Ba₆Mg₅In (Immm, no. 71) was studied in r²SCAN, where its closest Ba–In contact distance equals 3.69 angstrom and its closest Ba–Mg contact distance equals 3.75 angstrom.
BiNbO₄ (bismuth orthoniobate) (C2/c, no. 15) was studied in r²SCAN, where its m*_DOS (electrons) equals 1.3 m_0, its Nc at room temperature equals 3.6e+19 cm⁻³, its energy distance from the lowest conduction band to the next equals 0.45 eV, its effective mass of a hole (m*h) equals 2.8 m_0, its effective hole mass for density of states calculations equals 6.2 m_0 and its VB effective density of states at room temperature equals 3.9e+20 cm⁻³.
Cs₅PaO₆ (C2/m, no. 12) was studied in r2SCAN+rVV10, where its DOS at EF with SOC equals 0.29 per eV per atom.
C8H12CdN6S4 (P21/c) was studied in r2SCAN+rVV10, where its V/N equals 11.9 A^3/atom.
Ca₂NiCu (P2₁/m, no. 11) was studied in r²SCAN, where its enthalpy of formation equals -0.08 eV atom⁻¹.
HfMoFe₄ (F4̄3m, no. 216) was studied in r²SCAN, where its imaginary part of the dielectric constant due to interband transitions at 3 eV equals 18 and its imaginary part of the dielectric constant due to interband transitions at 5 eV equals 9.1.
RbCoMnCl₆ (P1, no. 1) was studied in r2SCAN+U+rVV10, where its Rb 4p orbital occupancy per atom equals 6.0, its occupied Rb 4p band center relative to the valence band maximum equals -9.09 eV, its Co 3d orbital occupancy per atom equals 7.2, its occupied Co 3d band center relative to the valence band maximum equals -2.99 eV, its Mn 3d orbital occupancy per atom equals 5.0 and its occupied Mn 3d band center relative to the valence band maximum equals -3.76 eV.
C₆H₁₄N₂O₂Si (P1̄, no. 2) was studied in HSE06, where its theoretical direct gap Eg^dir equals 5.98 eV and its theoretical band gap with SOC equals 5.93 eV.
LaPd₈Au₄ (I4/mmm, no. 139) was studied in r²SCAN, where its mean atoms-in-molecules (AIM) charge on La equals 1.78 e, its mean atoms-in-molecules (AIM) charge on Pd equals -0.10 e and its mean atoms-in-molecules (AIM) charge on Au equals -0.25 e.
Within r2SCAN+rVV10, Cs₄NpS₄ (I4̄2m, no. 121) is found to have a total magnetic moment per atom of 0.00 Bohr magnetons per atom.
Within r²SCAN, Sr₂Ru₁₂P₇ (P6̄, no. 174) is found to have a N(EF) of 0.50 per eV per atom.
Ir₂AuZn₃ (Cmmm, no. 65) was studied in r²SCAN, where its V/N equals 14.1 A^3/atom.